Compound  Functional  Remark  Result
isolated Hf adatom on Cu(110)  transition-state theory on RPBE with r²SCAN+rVV10's prefactor  the same calculation in r2SCAN+rVV10 missed its lab check on barriers; the adatom is metastable, as it's lower once it enters or rearranges the surface; the adatom is partly embedded, or the surface buckles under it; the prefactor is assumed, and may be tenfold off  rate per path of hopping in the easiest direction (25 °C) 1.4e+08 s⁻¹; rate per path of hopping in the easiest direction (100 °C) 1e+09 s⁻¹; rate per path of hopping in the easiest direction (250 °C) 9.5e+09 s⁻¹; rate per path of hopping in the easiest direction (400 °C) 3.3e+10 s⁻¹
isolated Ag adatom on W(211)  transition-state theory on RPBE with PBEsol's prefactor  the same calculation in r2SCAN+rVV10 missed its lab check on barriers  rate per path of hopping in the easiest direction (25 °C) 3e+08 s⁻¹; rate per path of hopping in the easiest direction (100 °C) 1.5e+09 s⁻¹; rate per path of hopping in the easiest direction (250 °C) 9.8e+09 s⁻¹; rate per path of hopping in the easiest direction (400 °C) 2.7e+10 s⁻¹
Au/Mo(110) (single adatom, 3% biaxial tensile strain)  transition-state theory on PBEsol with r²SCAN+rVV10's prefactor  not checked against measurements  rate per path of hopping in the easiest direction (25 °C) 8.1e+07 s⁻¹; rate per path of hopping in the easiest direction (100 °C) 5.2e+08 s⁻¹; rate per path of hopping in the easiest direction (250 °C) 4.4e+09 s⁻¹; rate per path of hopping in the easiest direction (400 °C) 1.4e+10 s⁻¹
single sodium adatom supported on monolayer SnS₂ in the 1T phase  transition-state theory on rev-vdW-DF2 with r²SCAN+rVV10's prefactor  the same calculation in r2SCAN+rVV10 missed its lab check on barriers  rate per path of hopping in the easiest direction (25 °C) 3.4e+10 s⁻¹; rate per path of hopping in the easiest direction (100 °C) 8.1e+10 s⁻¹
a single Ti adatom on graphene under 1.5% of biaxial tension  transition-state theory on PBEsol  the same calculation in r2SCAN+rVV10 missed its lab check on barriers; a closer site of lower spin may have been missed; the prefactor is assumed, and may be tenfold off  rate per path of hopping in the easiest direction (25 °C) 7.0 s⁻¹; rate per path of hopping in the easiest direction (100 °C) 2200 s⁻¹; rate per path of hopping in the easiest direction (250 °C) 1.7e+06 s⁻¹; rate per path of hopping in the easiest direction (400 °C) 7.1e+07 s⁻¹
isolated B adatom on Ir(100)  transition-state theory on r²SCAN+rVV10  this method missed its lab check on barriers  rate per path of hopping in the easiest direction (25 °C) 3.3e-17 s⁻¹; rate per path of hopping in the easiest direction (100 °C) 2.7e-11 s⁻¹; rate per path of hopping in the easiest direction (250 °C) 0.00015 s⁻¹; rate per path of hopping in the easiest direction (400 °C) 0.85 s⁻¹
single Co adatom on Al(111) with Mo in a quarter of its top layer  transition-state theory on r²SCAN+rVV10 with PBEsol's prefactor  not checked against measurements; the adatom is metastable, as it's lower once it enters or rearranges the surface; the adatom is partly embedded, or the surface buckles under it; functionals disagree on its spin; the slab's magnetism may be an artefact; the added element's arrangement is assumed  rate per path of hopping in the easiest direction (25 °C) 240000 s⁻¹; rate per path of hopping in the easiest direction (100 °C) 7.3e+06 s⁻¹; rate per path of hopping in the easiest direction (250 °C) 3.6e+08 s⁻¹; rate per path of hopping in the easiest direction (400 °C) 3.2e+09 s⁻¹